DFT results

* cerium iron germanide Ce2FeGe4 (Amm2), +2% uniaxial strain parallel to [100]: r2SCAN electronic DOS in a window of about ±0.2 eV centered on the Fermi energy 1.081 states/eV per atom, spin polarization P close to the Fermi level 22.44 %, largest on-site spin moment 1.838 μB